Computed values

[rMS-RPBEl] Si2WZr [Imm2, No. 44]: atomic volume = 16 Å³/atom
[r²SCAN] BrCl3GeNa2 [Amm2, No. 38]: atomic volume = 26 Å³/atom